With PET-OMAD-S (machine-learned potential), we obtain for monoclinic Pd$_{4}$AuIn (C2/m) (-0.8% biaxial strain in the (001) plane) a strain energy E$_{s}$ of 1.286 meV/atom and an average of the two in-plane principal stresses (tension taken as positive) of -1.666 GPa.
Calculations on Ni3Pt4Cu (P4/mmm) (+3% uniaxial strain along [001]) with HSE06 (remark: doubtful) yield a strain energy E$_{s}$ of 5.278 meV/atom and a uniaxial stress (+ tensile, − compressive) of 3.947 GPa.
With r2SCAN, we obtain for In6AsP5 (P31m) (+1.5% shear strain between [11-20] and [1-100]) a strain energy E$_{s}$ of 0.605 meV/atom and a shear stress of 0.498 GPa.
With r2SCAN, we obtain for trigonal Ca$_{3}$Mg$_{2}$Au$_{2}$P$_{4}$ (P$\bar{3}$m1) (+3.6% shear strain between [0001] and [1-100]) a strain energy E$_{s}$ of 3.178 meV/atom and a shear stress of 1.336 GPa.
Calculations on monoclinic CsTaAs$_{2}$O$_{8}$ (C2/m) (-1% biaxial strain in the (010) plane) with PBEsol yield a strain energy E$_{s}$ of 0.734 meV/atom and an average of the two in-plane principal stresses (tension taken as positive) of -0.386 GPa.
With PET-MAD-S 1.6 (machine-learned potential), we obtain for triclinic ordered Hf$_{2.5}$Zr$_{0.5}$Se$_{4}$ (P1) (+1% uniaxial strain along [001], other dimensions held) a strain energy E$_{s}$ of 1.287 meV/atom and a uniaxial stress (+ tensile, − compressive) of 1.767 GPa.
With GFN1-xTB (tight binding), we obtain for fcc Rh (-1.2% uniaxial strain along [111]) a strain energy E$_{s}$ of 1.595 meV/atom and a uniaxial stress (+ tensile, − compressive) of -3.043 GPa.
With SevenNet-l3i5 (machine-learned potential), we obtain for tetragonal Ta$_{2}$Ni$_{3}$ (P4/nmm) (-1% biaxial strain in the (001) plane) a strain energy E$_{s}$ of 1.598 meV/atom and an average of the two in-plane principal stresses (tension taken as positive) of -1.917 GPa.
With PET-OMat-S (machine-learned potential), we obtain for a two-dimensional structure of SnS$_{2}$ (+2% biaxial strain in its plane) a strain energy E$_{s}$ of 7.973 meV/atom and an average in-plane stress σ$_{2D}$ (+ tensile, − compressive) of 1.535 N/m.
With HSE06, we obtain for rhombohedral Mo$_{3}$Te$_{4}$ (R$\bar{3}$) (+1% uniaxial strain along [0001]) a strain energy E$_{s}$ of 0.157 meV/atom and a uniaxial stress (+ tensile, − compressive) of 0.241 GPa.
With r2SCAN, we obtain for monoclinic ordered InP$_{0.5}$As$_{0.5}$ (Pm) (+1% biaxial strain in the (100) plane) a strain energy E$_{s}$ of 1.951 meV/atom and an average of the two in-plane principal stresses (tension taken as positive) of 1.143 GPa.
With PET-OMat-S (machine-learned potential), we obtain for monoclinic SrBiO$_{3}$ (P2$_{1}$/c) (+2.25% shear strain between [100] and [010]) a strain energy E$_{s}$ of 1.499 meV/atom and a shear stress of 1.350 GPa.
Calculations on rhombohedral Ge$_{6}$SnTe$_{8}$ (R$\bar{3}$) (+2.25% shear strain between [11-20] and [0001]) with rev-vdW-DF2 yield a strain energy E$_{s}$ of 0.245 meV/atom and a shear stress of 0.120 GPa.
Calculations on monoclinic Ni$_{2}$AgCu$_{5}$ (C2/m) (+2% biaxial strain in the (010) plane) with PBEsol (remark: doubtful) yield a strain energy E$_{s}$ of 8.020 meV/atom.
With EAM (force field), we obtain for orthorhombic Co$_{5}$Ni (Cmmm) (+1.6% uniaxial strain along [100]) a strain energy E$_{s}$ of 0.858 meV/atom and a uniaxial stress (+ tensile, − compressive) of 1.536 GPa.
With SevenNet-l3i5 (machine-learned potential), we obtain for hexagonal CaCo$_{5}$ (P6/mmm) (+2.4% shear strain between [11-20] and [1-100]) a strain energy E$_{s}$ of 0.662 meV/atom and a shear stress of 0.649 GPa.
Calculations on rhombohedral Cs$_{2}$Rb$_{2}$KCuSb$_{2}$ (R$\bar{3}$m) (-1% biaxial strain in the (10-10) plane) with PBEsol yield a strain energy E$_{s}$ of 0.760 meV/atom and an average of the two in-plane principal stresses (tension taken as positive) of -0.279 GPa.
Calculations on Sc3Sb2Te (P63/mmc) (+2% uniaxial strain along [1-100]) with MACE-MPA-0 (machine-learned potential) yield a strain energy E$_{s}$ of 2.508 meV/atom and a uniaxial stress (+ tensile, − compressive) of 1.554 GPa.
Calculations on scheelite-type BaWO$_{4}$ (I4$_{1}$/a) (-3.6% uniaxial strain along [001], other dimensions held) with PET-OMAD-S (machine-learned potential) yield a strain energy E$_{s}$ of 5.611 meV/atom and a uniaxial stress (+ tensile, − compressive) of -3.077 GPa.
Calculations on tetragonal Pd$_{5}$Au$_{2}$Cu (I4/mmm) (+0.75% uniaxial strain along [100]) with SevenNet-0 (machine-learned potential) yield a strain energy E$_{s}$ of 0.246 meV/atom and a uniaxial stress (+ tensile, − compressive) of 0.647 GPa.
With PET-OMAD-S (machine-learned potential), we obtain for tetragonal Cu$_{2}$ZnGeTe$_{4}$ (I$\bar{4}$2m) (+0.5% biaxial strain in the (110) plane) a strain energy E$_{s}$ of 0.424 meV/atom and an average of the two in-plane principal stresses (tension taken as positive) of 0.477 GPa.
Calculations on orthorhombic Ta$_{3}$B$_{4}$ (Immm) (-1.2% biaxial strain in the (001) plane) with MACE-MPA-0 (machine-learned potential) yield a strain energy E$_{s}$ of 6.432 meV/atom and an average of the two in-plane principal stresses (tension taken as positive) of -8.342 GPa.
Calculations on epsilon-TiO (-0.75% biaxial strain in the (0001) plane) with PBEsol yield a strain energy E$_{s}$ of 1.569 meV/atom and an average of the two in-plane principal stresses (tension taken as positive) of -3.472 GPa.
With PET-OMAD-S (machine-learned potential), we obtain for tetragonal Sc$_{4}$BiS$_{3}$ (I4/mmm) (+1% uniaxial strain along [110]) a strain energy E$_{s}$ of 0.601 meV/atom and a uniaxial stress (+ tensile, − compressive) of 0.970 GPa.
Calculations on Lu3ScSb4 (Pm-3m) (+1.5% uniaxial strain along [111]) with rMS-RPBEl (remark: doubtful) yield a strain energy E$_{s}$ of 1.335 meV/atom.
Calculations on tetragonal Ag$_{3}$Cu$_{4}$ (I4/mmm) (-1% biaxial strain in the (001) plane) with EAM (force field) (remark: doubtful: it relaxed to a cell whose proportions differ from the given one's by over 8%) yield a strain energy E$_{s}$ of 0.585 meV/atom and an average of the two in-plane principal stresses (tension taken as positive) of -0.759 GPa.
With SCAN+rVV10, we obtain for Mg4IrPtAl2 (P-6m2) (+1% biaxial strain in the (0001) plane) (remark: doubtful) a strain energy E$_{s}$ of 2.790 meV/atom.
With PBEsol, we obtain for triclinic Pd$_{2}$Si$_{5}$GeP$_{4}$ (P1) (-1.5% uniaxial strain along [010]) a strain energy E$_{s}$ of 2.026 meV/atom and a uniaxial stress (+ tensile, − compressive) of -2.529 GPa.
Calculations on Ruddlesden–Popper Sr$_{3}$V$_{2}$O$_{7}$ (I4/mmm) (+3.6% uniaxial strain along [100]) with CHGNet 0.3.0 (machine-learned potential) yield a strain energy E$_{s}$ of 4.467 meV/atom and a uniaxial stress (+ tensile, − compressive) of 3.146 GPa.
Calculations on ZnIn2GeO6 (R3) (-2.4% uniaxial strain along [0001]) with PBEsol yield a strain energy E$_{s}$ of 3.879 meV/atom and a uniaxial stress (+ tensile, − compressive) of -4.086 GPa.
With BEEF-vdW, we obtain for CaPd4O8 (R-3m) (+3% biaxial strain in the (0001) plane, other dimensions held) a strain energy E$_{s}$ of 18.83 meV/atom and an average of the two in-plane principal stresses (tension taken as positive) of 6.661 GPa.
Calculations on monoclinic Ga$_{2}$ScAl$_{3}$N$_{4}$P$_{2}$ (Cm) (+1% biaxial strain in the (001) plane) with N12 yield a strain energy E$_{s}$ of 1.744 meV/atom and an average of the two in-plane principal stresses (tension taken as positive) of 2.081 GPa.